Computed values

DFT (LDA) predicts that YInGa4Al2N8 in Pm (-2.4% uniaxial strain along [100]) has a m_e* of 0.21 m₀. DFT-PBEsol gives Ce3ZrO8 in C2/m (-0.75% biaxial strain in the (100) plane) a calculated min. direct gap of 2.072 eV. LAK predicts that titanium vanadium oxide (TiVO4) in P2_1/c has a density of states within about 0.4 eV of the Fermi energy of 0.201 states/eV per atom, an electron spin polarization in an energy window around E_F of 99.06 % and a maximum local spin moment of 0.985 Bohr magnetons. MACE-MPA-0 (machine-learned potential) predicts that manganese iron selenide (MnFe5Se6) in P-3m1 (+2.4% biaxial strain in the (0001) plane) has an elastic strain energy of 6.201 meV atom⁻¹ and a direction-averaged in-plane stress σ_ip (positive for tension) of 2.424 GPa. DFT-PBEsol gives intermetallic LiRhAl2 in Fm-3m a single-crystal elastic constant C44 of 101.9 GPa, a Hill-averaged Poisson ratio of 0.287, an isotropic aggregate V_P of 6.469 km/s, a transverse sound velocity v_t of the polycrystalline aggregate of 3.533 km/s and a θ_D^el of 492.5 K. DFT-r2SCAN gives PdTeSe in P3m1 a density of states within about 0.2 eV of the Fermi energy of 0.424 states/eV per atom and an average v_F of 6.337 10⁵ m/s. DFT-PBEsol gives hafnium titanium nitride (Hf2Ti3N5) in R-3m a density of states within about 0.2 eV of the Fermi energy of 0.377 states/eV per atom. PET-OMat-S (machine-learned potential) gives Al3PAsSb in P3m1 an average volume per atom of 24.7 Å³ per atom. BLYP predicts that Pd2Ni2GeSi3 in Pm has a density of states within about 0.2 eV of the Fermi energy of 0.321 states/eV per atom. DFT (LDA) gives Sc2MnAlO6 in P4/mmm an electron spin polarization in an energy window around E_F of -73.52 %. PET-OMat-S (machine-learned potential) predicts that TiTa5C3N3 in Imm2 has an isotropic shear modulus μ (Hill approximation) of 152.0 GPa, a VRH-averaged elastic modulus E of 385.0 GPa, a Hill-averaged Poisson ratio of 0.267, an isotropic aggregate V_P of 6.280 km/s, a transverse sound velocity v_t of the polycrystalline aggregate of 3.543 km/s and a θ_D^el of 515.7 K. DFT-PBEsol predicts that Sb2Ti2O7 in Fd-3m has a bulk modulus B of 183 GPa. DFT-PBEsol predicts that KBr in Pm-3m (at 8 GPa) has a lattice constant a of 3.630 Å, a density ρ of 4.130 g cm⁻³, a mean nearest-neighbour (NN) spacing of 3.144 Å, a shortest K nearest-neighbour distance of 3.144 Å, a largest K–ligand distance in the first coordination shell of 3.144 Å and a relative volume variation of -21.32 %. Experiment gives KBr (Fm-3m) at ambient pressure a density of 2.7 g/cm³ (298 K). DFT-PBEsol predicts that AlTaO4 in I41md (remark: without LO-TO splitting) has a highest Γ-point phonon frequency of 874 cm^-1. DFT-PBEsol gives InSb2AlN4 in P-4m2 an average volume per atom of 15.4 Å³ per atom. MACE-MPA-0 (machine-learned potential) gives Cd3HgSe2Te2 in Pmm2 (-2% biaxial strain in the (001) plane) an average volume per atom of 33.1 Å³ per atom.